{"compound": "Ti5Sb3", "space_group": "Pnma", "method": "r2SCAN+rVV10", "remark": "the magnetic order is undecided", "net magnetic moment μ [μB/atom]": 0.0}
{"compound": "GaInAg2S4", "space_group": "I-4", "method": "r2SCAN meta-GGA", "ε∞ (r2SCAN)": 6.40}
{"compound": "Fe4Al3", "space_group": "I4/mmm", "method": "r2SCAN meta-GGA", "net magnetic moment μ [μB/atom]": 0.0}
{"compound": "Fe4Mn4CaBa7O24", "space_group": "R3m", "method": "r2SCAN meta-GGA", "net magnetic moment μ [μB/atom]": 0.6}
{"compound": "LuBiO4", "space_group": "P4/nbm", "method": "HSE06 hybrid DFT", "theoretical energy gap [eV]": 2.3}
{"compound": "Bi2MoO6", "space_group": "Pca21", "method": "r2SCAN meta-GGA", "bulk elastic modulus [GPa]": 45}
{"compound": "CuY2RbS4", "space_group": "Cmcm", "method": "r2SCAN+rVV10", "mh* along the lightest direction [m_0]": 0.46, "effective hole mass mh* along the direction of largest mass [m_0]": 4.89, "magnitude of the exchange splitting of the valence band edge [eV]": 0.00, "splitting between the top two valence bands at the VBM [eV]": 0.13}
{"compound": "ThCr2Si2-type Pd2SrSb2", "system": "(102) surface plane", "method": "r2SCAN meta-GGA", "surface energy γ [J/m2]": 0.6}
{"compound": "CrZn7Mg24Te32", "space_group": "P-42m", "method": "HSE06 hybrid DFT", "theoretical energy gap [eV]": 1.6}
{"compound": "α-MnAs", "method": "r2SCAN meta-GGA", "net magnetic moment μ [μB/atom]": 1.8, "measured": "saturation moment per atom 1.7 μB (NiAs type, 0 K)"}
{"compound": "IrBiO4", "space_group": "C2/c", "method": "r2SCAN meta-GGA", "E_form [eV atom⁻¹]": -1.0}
{"compound": "Nd2NCl2F", "space_group": "Ibam", "method": "r2SCAN meta-GGA", "E_form [eV atom⁻¹]": -2.8}
{"compound": "SrPb3S4", "space_group": "R-3m", "system": "(01-18) surface", "method": "HSE06, as a correction to r2SCAN+rVV10", "HSE06 ionisation potential (IP) for the lowest-energy facet [eV]": 4.42, "HSE06 electron affinity [eV]": 2.98}
{"compound": "SnTiO4", "space_group": "I41md", "method": "r2SCAN meta-GGA", "E_form [eV atom⁻¹]": -2.6}
{"compound": "Ti3P-type Ta3Si", "system": "(110) surface plane", "method": "r2SCAN meta-GGA", "work function [eV]": 3.8}
{"compound": "Ga2Fe3Mn3", "space_group": "P-4m2", "method": "r2SCAN meta-GGA", "E_form [eV atom⁻¹]": -0.1}
{"compound": "ZnLa2O4", "space_group": "Pnma", "method": "r2SCAN+rVV10", "density [g cm⁻³]": 5.68, "energy relative to competing phases [meV per atom]": 56, "cohesive energy per atom [eV atom⁻¹]": 6.17}
{"compound": "CaGeN", "space_group": "P4/nmm", "method": "HSE06 hybrid DFT", "E_form [eV atom⁻¹]": -0.6}
{"compound": "TaHf3C4", "space_group": "R-3m", "method": "r2SCAN meta-GGA", "cell volume per atom [Å³/atom]": 12}
{"compound": "In2Ag2Se3S", "space_group": "C2", "method": "r2SCAN+rVV10", "density [g cm⁻³]": 5.61, "energy relative to competing phases [meV per atom]": 2, "cohesive energy per atom [eV atom⁻¹]": 3.36}
{"compound": "AlMgCa", "space_group": "Imma", "system": "(001) surface plane", "method": "r2SCAN meta-GGA", "surface energy γ [J/m2]": 0.8}
{"compound": "1T-TiSe2", "space_group": "P-3m1", "method": "rev-vdW-DF2", "density [g cm⁻³]": 5.30, "energy relative to competing phases [meV per atom]": -32, "electronic DOS g(EF) [per eV per atom]": 0.32, "measured": "density 5.26 g/cm³ (hexagonal)"}
{"compound": "YLa7Rb24Sb16O48", "space_group": "P-3m1", "method": "r2SCAN meta-GGA", "cell volume per atom [Å³/atom]": 21}
{"compound": "Rb2CN2", "space_group": "C2/m", "method": "r2SCAN+rVV10", "cell volume per atom [Å³/atom]": 20}